DFT results

[DFT (r2SCAN)] YSc2In3N6 (P4/mmm), Sr substituting for Y, 1 in 4: energy of substitution = 4.60 eV
[DFT (r2SCAN)] hexagonal ZnCu6Pd (P-6m2, no. 187), Ag substituting for Zn (Ag(Zn)), 1 in 6: cell length a = 5.171 Å, unit-cell parameter c = 4.234 Å, average nearest-neighbor distance at the 12-coordinate dopant site = 2.640 Å, ΔV/V (per-atom volumes) = 0.638 %